When Ag2GaAlSe4 in I-4 is calculated with r2SCAN and r2SCAN+rVV10 (remark: signs depend on the cell's orientation), the ionic contribution to the Pockels coefficient r41 is -0.98 pm/V, the ionic contribution to the Pockels coefficient r63 is -0.78 pm/V, the ionic contribution to the Pockels coefficient r13 is -0.06 pm/V and the ionic contribution to the Pockels coefficient r51 is -0.12 pm/V. We ran r2SCAN+U on Sr2Mn2O5 in Pbam (temp. 300 K) and found that its phonon thermal conductivity (κ_ph) is 5.0 W/(m·K), its lattice thermal conductivity without isotope scattering is 5.1 W/(m·K), its polycrystalline lattice thermal conductivity (100 nm grain size) is 3.9 W/(m·K), its thermal diffusivity due to phonons is 1.9 mm²/s, its ρc_v is 2.67 MJ/(m³ K) and its heat-capacity-weighted relative anharmonic linewidth (% of phonon frequency) is 2.1. We ran HSE06+SOC on electrons in CsNaTiO3 in Cmcm and found that its maximum PF/τ at 300 K is 6.6 ×10¹⁰ W/(m K² s), its maximum PF/τ at 600 K is 16 ×10¹⁰ W/(m K² s) and its maximum PF/τ at 900 K is 22 ×10¹⁰ W/(m K² s). We ran DFT-r2SCAN on Ba3Sc2O5F2 in I4/mmm (temp. 300 K) and found that its third-order anharmonic force in classically sampled thermal configurations as a percent of the harmonic force is 15, its percent of heat-carrying phonon scattering due to four-phonon processes is 14 and its tunnelling contribution as a percentage of thermal conductivity is 10.